DFT results

Crystal & Symmetry & Functional & Remark & Result \\
\hline
antiperovskite Sc3InN & Pm-3m & HISS & - & electronic DOS in a window of about ±0.2 eV centered on the Fermi energy 0.413 states/eV per atom \\
O$_{8}$TaVY$_{2}$ & I$\bar{4}$m2 & WC & - & calculated energy gap 3.36 eV \\
HgMgO$_{2}$ & R$\bar{3}$m & HSE06 & - & bulk modulus B 103 GPa \\
AlIn$_{7}$P$_{8}$ & F$\bar{4}$3m & PBEsol & without LO-TO splitting & highest optical phonon frequency at Γ 376 cm-1 \\